Computed values

LaPbO2Br (space group I4mm) by MACE-MPA-0 (machine-learned potential) (remark: without LO-TO splitting) → highest-frequency Γ mode without LO–TO splitting 407 cm^-1
KHg₂InSe₄ (space group No. 23) by DFT-HSE06 → theoretical band gap 2.25 eV
LiYS₂ (space group No. 141), +1.6% biaxial strain parallel to (001), zero out-of-plane strain by DFT-HSE06 → theoretical band gap 2.99 eV
Ti₄SnN₂O (space group No. 187) by DFT-r2SCAN → density of states within about 0.2 eV of the Fermi energy 0.524 states/eV per atom
TiSn₂Se₆ (space group No. 162) by rVV10 → volume 25.7 Å3/atom
In3Se2S2 (space group C2/m), -3% biaxial strain in the (001) plane by PET-OMat-S (machine-learned potential) → lowest ω_opt(Γ) (< 0 if imaginary) 50.83 cm^-1
AsSCl (space group No. 156) by r²SCAN+D3(BJ) → formation enthalpy -0.43 eV/atom
MgLa₂InN (space group No. 123) by r²SCAN-L → theoretical band gap 0.00 eV